Task: estimate the transition-state theory with Eckart tunneling on PBE0-D3(BJ)//ωB97X-D3(BJ) result for the gas-phase protolysis SiH3N(CH3)2 + HN(CH3)2 → SiH2(N(CH3)2)2 + H2 (remark: the same calculation in ωB97M-V missed its lab check on rates).
Answer: base-10 logarithm of the limiting high-pressure rate constant k∞ in cm³ molecule⁻¹ s⁻¹ at 100 °C -29.8, base-10 logarithm of the limiting high-pressure rate constant k∞ in cm³ molecule⁻¹ s⁻¹ at 200 °C -26.9, base-10 logarithm of the limiting high-pressure rate constant k∞ in cm³ molecule⁻¹ s⁻¹ at 300 °C -24.9 and base-10 logarithm of the limiting high-pressure rate constant k∞ in cm³ molecule⁻¹ s⁻¹ at 400 °C -23.4

Task: estimate the transition-state theory with Eckart tunneling on ωB97M-V//ωB97X-D3(BJ) result for the gas-phase oxidative addition Ir(MeCp) + H2S → IrH(MeCp)(SH) (remark: this method missed its lab check on rates; in ωB97M-V at 300 °C it's limited by collisions, so only an upper bound; needs a change of spin, so may be far slower; overstated, as the saddle lies below the reactants; may be far slower at low pressure; strong spin-orbit coupling is left out).
Answer: common logarithm of the limiting high-pressure second-order rate constant in cm³/(molecule·s) at 100 °C via the triplet pathway -9.4, common logarithm of the limiting high-pressure second-order rate constant in cm³/(molecule·s) at 200 °C via the triplet pathway -9.3, common logarithm of the limiting high-pressure second-order rate constant in cm³/(molecule·s) at 300 °C via the triplet pathway -9.3 and common logarithm of the limiting high-pressure second-order rate constant in cm³/(molecule·s) at 400 °C via the triplet pathway -9.3

Task: estimate the transition-state theory with Eckart tunneling on CCSD(T)//ωB97X-D3(BJ) result for the metathesis reaction SiCl2(CH3)2 + Al(CH3)3 → SiCl(CH3)3 + Al(CH3)2Cl in the gas phase (remark: not checked against measurements).
Answer: base-10 logarithm of the limiting high-pressure rate constant k∞ in cm³ molecule⁻¹ s⁻¹ at 100 °C -29.4, base-10 logarithm of the limiting high-pressure rate constant k∞ in cm³ molecule⁻¹ s⁻¹ at 200 °C -26.5, base-10 logarithm of the limiting high-pressure rate constant k∞ in cm³ molecule⁻¹ s⁻¹ at 300 °C -24.6 and base-10 logarithm of the limiting high-pressure rate constant k∞ in cm³ molecule⁻¹ s⁻¹ at 400 °C -23.2

Q: What does transition-state theory with Eckart tunneling on PBE0-D3(BJ)//ωB97X-D3(BJ) give for the gas-phase oxidative addition Rh(Me-amd)(CO) + HF → RhH(Me-amd)F(CO) (Me-amd: N,N'-dimethylacetamidinate) (remark: the same calculation in ωB97M-V missed its lab check on rates; may be far slower at low pressure)?
A: The base-10 logarithm of the limiting high-pressure rate constant k∞ in cm³ molecule⁻¹ s⁻¹ at 100 °C is -14.6, the base-10 logarithm of the limiting high-pressure rate constant k∞ in cm³ molecule⁻¹ s⁻¹ at 200 °C is -14.4, the base-10 logarithm of the limiting high-pressure rate constant k∞ in cm³ molecule⁻¹ s⁻¹ at 300 °C is -14.1 and the base-10 logarithm of the limiting high-pressure rate constant k∞ in cm³ molecule⁻¹ s⁻¹ at 400 °C is -14.0.

Task: estimate the transition-state theory with Eckart tunneling on CCSD(T)//ωB97X-D3(BJ) result for the insertion SiH(CH3)3(g) + SiF2(g) → CH3SiH(CH3)SiF2CH3(g) (remark: the same calculation in ωB97M-V missed its lab check on rates; may be far slower at low pressure).
Answer: base-10 logarithm of the limiting high-pressure rate constant k∞ in cm³ molecule⁻¹ s⁻¹ at 100 °C -34.0, base-10 logarithm of the limiting high-pressure rate constant k∞ in cm³ molecule⁻¹ s⁻¹ at 200 °C -30.0, base-10 logarithm of the limiting high-pressure rate constant k∞ in cm³ molecule⁻¹ s⁻¹ at 300 °C -27.3 and base-10 logarithm of the limiting high-pressure rate constant k∞ in cm³ molecule⁻¹ s⁻¹ at 400 °C -25.4

Task: estimate the transition-state theory with Eckart tunneling on PBE0-D3(BJ)//ωB97X-D3(BJ) result for the metathesis reaction SiH3N(CH3)2 + SiCl(CH3)3 → SiH2ClN(CH3)2 + SiH(CH3)3 in the gas phase (remark: not checked against measurements).
Answer: base-10 logarithm of the limiting high-pressure rate constant k∞ in cm³ molecule⁻¹ s⁻¹ at 100 °C -36.3, base-10 logarithm of the limiting high-pressure rate constant k∞ in cm³ molecule⁻¹ s⁻¹ at 200 °C -31.9, base-10 logarithm of the limiting high-pressure rate constant k∞ in cm³ molecule⁻¹ s⁻¹ at 300 °C -29.0 and base-10 logarithm of the limiting high-pressure rate constant k∞ in cm³ molecule⁻¹ s⁻¹ at 400 °C -26.9

Q: What does transition-state theory with Eckart tunneling on PBE0-D3(BJ)//ωB97X-D3(BJ) give for the gas-phase silylation Al(N(CH3)2)3 + Si2H6 → Al(N(CH3)2)2(SiH3) + SiH3N(CH3)2 (remark: not checked against measurements)?
A: The base-10 logarithm of the limiting high-pressure rate constant k∞ in cm³ molecule⁻¹ s⁻¹ at 100 °C is -21.0, the base-10 logarithm of the limiting high-pressure rate constant k∞ in cm³ molecule⁻¹ s⁻¹ at 200 °C is -19.8, the base-10 logarithm of the limiting high-pressure rate constant k∞ in cm³ molecule⁻¹ s⁻¹ at 300 °C is -18.9 and the base-10 logarithm of the limiting high-pressure rate constant k∞ in cm³ molecule⁻¹ s⁻¹ at 400 °C is -18.3.

Q: What does transition-state theory with Eckart tunneling on PBE0-D3(BJ)//ωB97X-D3(BJ) give for the gas-phase ligand exchange SnCl2 + Si(CH3)3(N(CH3)2) → Sn(N(CH3)2)Cl + SiCl(CH3)3 (remark: not checked against measurements)?
A: The base-10 logarithm of the limiting high-pressure rate constant k∞ in cm³ molecule⁻¹ s⁻¹ at 100 °C is -24.5, the base-10 logarithm of the limiting high-pressure rate constant k∞ in cm³ molecule⁻¹ s⁻¹ at 200 °C is -22.9, the base-10 logarithm of the limiting high-pressure rate constant k∞ in cm³ molecule⁻¹ s⁻¹ at 300 °C is -21.8 and the base-10 logarithm of the limiting high-pressure rate constant k∞ in cm³ molecule⁻¹ s⁻¹ at 400 °C is -20.9.

Task: estimate the transition-state theory with Eckart tunneling on PBE0-D3(BJ)//ωB97X-D3(BJ) result for the oxidative addition IrH(CO)3(g) + CH3OH(g) → IrH2(CH3O)(CO)3(g) (remark: the same calculation in ωB97M-V missed its lab check on rates; may be far slower at low pressure).
Answer: base-10 logarithm of the limiting high-pressure rate constant k∞ in cm³ molecule⁻¹ s⁻¹ at 100 °C -31.9, base-10 logarithm of the limiting high-pressure rate constant k∞ in cm³ molecule⁻¹ s⁻¹ at 200 °C -28.4, base-10 logarithm of the limiting high-pressure rate constant k∞ in cm³ molecule⁻¹ s⁻¹ at 300 °C -26.0 and base-10 logarithm of the limiting high-pressure rate constant k∞ in cm³ molecule⁻¹ s⁻¹ at 400 °C -24.3

Q: What does transition-state theory with Eckart tunneling on r2SCAN-D4//ωB97X-D3(BJ) give for the gas-phase abstraction Mo((CH3)3CN)2Cl2 + H → Mo((CH3)3CN)2Cl + HCl (remark: not checked against measurements; overstated, as the saddle lies below the reactants)?
A: The base-10 logarithm of the limiting high-pressure rate constant k∞ in cm³ molecule⁻¹ s⁻¹ at 100 °C is -8.8, the base-10 logarithm of the limiting high-pressure rate constant k∞ in cm³ molecule⁻¹ s⁻¹ at 200 °C is -9.0, the base-10 logarithm of the limiting high-pressure rate constant k∞ in cm³ molecule⁻¹ s⁻¹ at 300 °C is -9.3 and the base-10 logarithm of the limiting high-pressure rate constant k∞ in cm³ molecule⁻¹ s⁻¹ at 400 °C is -9.5.

Q: What does transition-state theory with Eckart tunneling on ωB97M-V//ωB97X-D3(BJ) give for the protonolysis reaction HfI4 + (CH3)3CNH2 → Hf((CH3)3CNH)I3 + HI in the gas phase (remark: this method missed its lab check on rates)?
A: The base-10 logarithm of the limiting high-pressure rate constant k∞ in cm³ molecule⁻¹ s⁻¹ at 100 °C is -22.1, the base-10 logarithm of the limiting high-pressure rate constant k∞ in cm³ molecule⁻¹ s⁻¹ at 200 °C is -20.6, the base-10 logarithm of the limiting high-pressure rate constant k∞ in cm³ molecule⁻¹ s⁻¹ at 300 °C is -19.6 and the base-10 logarithm of the limiting high-pressure rate constant k∞ in cm³ molecule⁻¹ s⁻¹ at 400 °C is -18.8.

Task: estimate the transition-state theory with Eckart tunneling on r2SCAN-D4//ωB97X-D3(BJ) result for the gas-phase reaction of V(N(CH3)2)4 with CH3OH to form V(N(CH3)2)3(CH3O) and HN(CH3)2 (remark: the same calculation in ωB97M-V missed its lab check on rates).
Answer: base-10 logarithm of the limiting high-pressure rate constant k∞ in cm³ molecule⁻¹ s⁻¹ at 100 °C -15.9, base-10 logarithm of the limiting high-pressure rate constant k∞ in cm³ molecule⁻¹ s⁻¹ at 200 °C -15.7, base-10 logarithm of the limiting high-pressure rate constant k∞ in cm³ molecule⁻¹ s⁻¹ at 300 °C -15.5 and base-10 logarithm of the limiting high-pressure rate constant k∞ in cm³ molecule⁻¹ s⁻¹ at 400 °C -15.4

Q: What does transition-state theory with Eckart tunneling on PBE0-D3(BJ)//ωB97X-D3(BJ) give for the gas-phase protolysis Ru(CH3)Cp(CO)2 + CH3CH2OH → Ru(CH3CH2O)Cp(CO)2 + CH4 (remark: the same calculation in ωB97M-V missed its lab check on rates; another path may be far faster)?
A: The base-10 logarithm of the limiting high-pressure rate constant k∞ in cm³ molecule⁻¹ s⁻¹ at 100 °C is -42.2, the base-10 logarithm of the limiting high-pressure rate constant k∞ in cm³ molecule⁻¹ s⁻¹ at 200 °C is -36.5, the base-10 logarithm of the limiting high-pressure rate constant k∞ in cm³ molecule⁻¹ s⁻¹ at 300 °C is -32.7 and the base-10 logarithm of the limiting high-pressure rate constant k∞ in cm³ molecule⁻¹ s⁻¹ at 400 °C is -30.0.

Q: What does transition-state theory with Eckart tunneling on r2SCAN-D4//ωB97X-D3(BJ) give for the gas-phase silylation reaction GeCl4 + Si2Cl6 → GeCl3SiCl3 + SiCl4 (remark: not checked against measurements)?
A: The base-10 logarithm of the limiting high-pressure rate constant k∞ in cm³ molecule⁻¹ s⁻¹ at 100 °C is -57.1, the base-10 logarithm of the limiting high-pressure rate constant k∞ in cm³ molecule⁻¹ s⁻¹ at 200 °C is -48.2, the base-10 logarithm of the limiting high-pressure rate constant k∞ in cm³ molecule⁻¹ s⁻¹ at 300 °C is -42.4 and the base-10 logarithm of the limiting high-pressure rate constant k∞ in cm³ molecule⁻¹ s⁻¹ at 400 °C is -38.3.

Task: estimate the transition-state theory with Eckart tunneling on PW6B95-D3(BJ)//ωB97X-D3(BJ) result for the gas-phase protolysis Hf(OH)I3 + H2O → Hf(OH)2I2 + HI (remark: the same calculation in ωB97M-V missed its lab check on rates).
Answer: base-10 logarithm of the limiting high-pressure rate constant k∞ in cm³ molecule⁻¹ s⁻¹ at 100 °C -16.8, base-10 logarithm of the limiting high-pressure rate constant k∞ in cm³ molecule⁻¹ s⁻¹ at 200 °C -16.0, base-10 logarithm of the limiting high-pressure rate constant k∞ in cm³ molecule⁻¹ s⁻¹ at 300 °C -15.4 and base-10 logarithm of the limiting high-pressure rate constant k∞ in cm³ molecule⁻¹ s⁻¹ at 400 °C -14.9

Task: estimate the transition-state theory with Eckart tunneling on PBE0-D3(BJ)//ωB97X-D3(BJ) result for the vapor-phase protonolysis of Al(CH3CH(CH3)O)(CH3)2 with CH3CH2OH, yielding Al(CH3CH(CH3)O)(CH3CH2O)(CH3) + CH4 (remark: the same calculation in ωB97M-V missed its lab check on rates; overstated, as the saddle lies below the reactants).
Answer: base-10 logarithm of the limiting high-pressure rate constant k∞ in cm³ molecule⁻¹ s⁻¹ at 100 °C -13.1, base-10 logarithm of the limiting high-pressure rate constant k∞ in cm³ molecule⁻¹ s⁻¹ at 200 °C -13.7, base-10 logarithm of the limiting high-pressure rate constant k∞ in cm³ molecule⁻¹ s⁻¹ at 300 °C -14.1 and base-10 logarithm of the limiting high-pressure rate constant k∞ in cm³ molecule⁻¹ s⁻¹ at 400 °C -14.3

Task: estimate the transition-state theory with Eckart tunneling on PW6B95-D3(BJ)//ωB97X-D3(BJ) (ωB97X-V for some structures) result for the metathesis reaction RuOF4 + Zn(C2H5)2 → RuO(C2H5)F3 + Zn(C2H5)F in the gas phase (remark: not checked against measurements; a lower saddle may exist; overstated, as the saddle lies below the reactants).
Answer: base-10 logarithm of the limiting high-pressure rate constant k∞ in cm³ molecule⁻¹ s⁻¹ at 100 °C -12.0, base-10 logarithm of the limiting high-pressure rate constant k∞ in cm³ molecule⁻¹ s⁻¹ at 200 °C -12.7, base-10 logarithm of the limiting high-pressure rate constant k∞ in cm³ molecule⁻¹ s⁻¹ at 300 °C -13.0 and base-10 logarithm of the limiting high-pressure rate constant k∞ in cm³ molecule⁻¹ s⁻¹ at 400 °C -13.3

Task: estimate the transition-state theory with Eckart tunneling on r2SCAN-D4//ωB97X-D3(BJ) result for the gas-phase protolysis SiH2(OCH3)2 + H2 → SiH3OCH3 + CH3OH (remark: the same calculation in ωB97M-V missed its lab check on rates).
Answer: base-10 logarithm of the limiting high-pressure rate constant k∞ in cm³ molecule⁻¹ s⁻¹ at 100 °C -40.9, base-10 logarithm of the limiting high-pressure rate constant k∞ in cm³ molecule⁻¹ s⁻¹ at 200 °C -34.8, base-10 logarithm of the limiting high-pressure rate constant k∞ in cm³ molecule⁻¹ s⁻¹ at 300 °C -30.8 and base-10 logarithm of the limiting high-pressure rate constant k∞ in cm³ molecule⁻¹ s⁻¹ at 400 °C -28.0

Task: estimate the transition-state theory with Eckart tunneling on PW6B95-D3(BJ)//ωB97X-D3(BJ) result for the gas-phase protolytic ligand exchange SiH2(N(CH3)2)(OCH3) + CH3OH → SiH(N(CH3)2)(OCH3)2 + H2 (remark: the same calculation in ωB97M-V missed its lab check on rates).
Answer: base-10 logarithm of the limiting high-pressure rate constant k∞ in cm³ molecule⁻¹ s⁻¹ at 100 °C -29.1, base-10 logarithm of the limiting high-pressure rate constant k∞ in cm³ molecule⁻¹ s⁻¹ at 200 °C -26.2, base-10 logarithm of the limiting high-pressure rate constant k∞ in cm³ molecule⁻¹ s⁻¹ at 300 °C -24.2 and base-10 logarithm of the limiting high-pressure rate constant k∞ in cm³ molecule⁻¹ s⁻¹ at 400 °C -22.8

Task: estimate the transition-state theory with Eckart tunneling on ωB97M-V//ωB97X-D3(BJ) result for the gas-phase silylation SiH(N(CH3)2)3 + Si2H6 → CH3N(CH3)SiH(SiH3)N(CH3)CH3 + SiH3N(CH3)2 (remark: not checked against measurements).
Answer: base-10 logarithm of the limiting high-pressure rate constant k∞ in cm³ molecule⁻¹ s⁻¹ at 100 °C -39.7, base-10 logarithm of the limiting high-pressure rate constant k∞ in cm³ molecule⁻¹ s⁻¹ at 200 °C -34.8, base-10 logarithm of the limiting high-pressure rate constant k∞ in cm³ molecule⁻¹ s⁻¹ at 300 °C -31.5 and base-10 logarithm of the limiting high-pressure rate constant k∞ in cm³ molecule⁻¹ s⁻¹ at 400 °C -29.1

Q: What does transition-state theory with Eckart tunneling on PBE0-D3(BJ)//ωB97X-D3(BJ) give for the gas-phase oxidative addition Pt(CH3)2(cod) + HBr → PtH(CH3)2(cod)Br (cod: 1,5-cyclooctadiene) (remark: the same calculation in ωB97M-V missed its lab check on rates; may be far slower at low pressure)?
A: The base-10 logarithm of the limiting high-pressure rate constant k∞ in cm³ molecule⁻¹ s⁻¹ at 100 °C is -22.5, the base-10 logarithm of the limiting high-pressure rate constant k∞ in cm³ molecule⁻¹ s⁻¹ at 200 °C is -20.6, the base-10 logarithm of the limiting high-pressure rate constant k∞ in cm³ molecule⁻¹ s⁻¹ at 300 °C is -19.4 and the base-10 logarithm of the limiting high-pressure rate constant k∞ in cm³ molecule⁻¹ s⁻¹ at 400 °C is -18.5.

Q: What does transition-state theory with Eckart tunneling on CCSD(T)//ωB97X-D3(BJ) give for the protolytic elimination of CH3OH from SiF(OCH3)3 + HF to form SiF2(OCH3)2 in the gas phase (remark: the same calculation in ωB97M-V missed its lab check on rates)?
A: The base-10 logarithm of the limiting high-pressure rate constant k∞ in cm³ molecule⁻¹ s⁻¹ at 100 °C is -22.3, the base-10 logarithm of the limiting high-pressure rate constant k∞ in cm³ molecule⁻¹ s⁻¹ at 200 °C is -20.4, the base-10 logarithm of the limiting high-pressure rate constant k∞ in cm³ molecule⁻¹ s⁻¹ at 300 °C is -19.1 and the base-10 logarithm of the limiting high-pressure rate constant k∞ in cm³ molecule⁻¹ s⁻¹ at 400 °C is -18.2.

Task: estimate the transition-state theory with Eckart tunneling on CCSD(T)//ωB97X-D3(BJ) result for the protolytic elimination of H2 from SiH2I2 + CH3CH(CH3)OH to form SiHI2OCH(CH3)2 in the gas phase (remark: the same calculation in ωB97M-V missed its lab check on rates; its basis overbinds saddles with such heavy atoms, so the barrier is probably too low).
Answer: base-10 logarithm of the limiting high-pressure rate constant k∞ in cm³ molecule⁻¹ s⁻¹ at 100 °C -30.8, base-10 logarithm of the limiting high-pressure rate constant k∞ in cm³ molecule⁻¹ s⁻¹ at 200 °C -27.7, base-10 logarithm of the limiting high-pressure rate constant k∞ in cm³ molecule⁻¹ s⁻¹ at 300 °C -25.6 and base-10 logarithm of the limiting high-pressure rate constant k∞ in cm³ molecule⁻¹ s⁻¹ at 400 °C -24.1

Q: What does transition-state theory with Eckart tunneling on r2SCAN-D4//ωB97X-D3(BJ) give for the gas-phase protolysis Pt(CH3)2(cod) + CH3SH → Pt(CH3S)(CH3)(cod) + CH4 (cod: 1,5-cyclooctadiene) (remark: the same calculation in ωB97M-V missed its lab check on rates)?
A: The base-10 logarithm of the limiting high-pressure rate constant k∞ in cm³ molecule⁻¹ s⁻¹ at 100 °C is -27.0, the base-10 logarithm of the limiting high-pressure rate constant k∞ in cm³ molecule⁻¹ s⁻¹ at 200 °C is -24.6, the base-10 logarithm of the limiting high-pressure rate constant k∞ in cm³ molecule⁻¹ s⁻¹ at 300 °C is -23.0 and the base-10 logarithm of the limiting high-pressure rate constant k∞ in cm³ molecule⁻¹ s⁻¹ at 400 °C is -21.8.